Calculated properties

Compound; System; Method; Remark; Result
bare TiN(100); "surface Ti atom (bonded to 5 N, and to N of the adsorbate; 0.1 Å below the adsorbate-free surface's top heavy atom) beside intact adsorbed NH3, coverage 0.86 per nm²"; r2SCAN+rVV10; -; "minimum bond distance r_min(Ti–N) 2.08 Å; longest Ti–N bond 2.13 Å; substrate–adsorbate bond distance d(Ti–N) 2.28 Å"
amorphous Si3N4 with areal densities of 4.3 × 10¹⁴ NH2/cm² and 4.3 × 10¹⁴ NH/cm²; Ti atom (bonded to 4 N, and to N of the surface) of intact adsorbed Ti(NMe2)4, coverage 0.86 per nm²; r2SCAN+rVV10; "one small patch, and a learned potential made the glass; the surface is metastable, as it has a lower form; partly dissociated, with a bond stretched by over 18%; a bond of the surface opens"; "minimum bond distance r_min(Ti–N) 1.87 Å; longest Ti–N bond 2.34 Å; Ti–N bond length to the surface 2.30 Å; vertical distance above the highest heavy atom of the adsorbate-free surface 1.5 Å"
O(2×1)/Mo(110) with threefold-hollow adsorption at θ_O = 0.5; "Ti atom (in C6H18N3Ti; bonded to 3 N, and to 2 O of the surface) of the adsorbed product of the step Ti(NMe2)4 → Ti(NMe2)3* + NMe2*, coverage 0.89 per nm²"; r2SCAN+rVV10; the product may have lower forms; "minimum bond distance r_min(Ti–N) 1.92 Å; longest Ti–N bond 2.08 Å; shortest adsorbate–surface Ti–O distance 1.97 Å; d_max(Ti–O_surf) 2.09 Å; vertical distance above the highest heavy atom of the adsorbate-free surface 1.6 Å"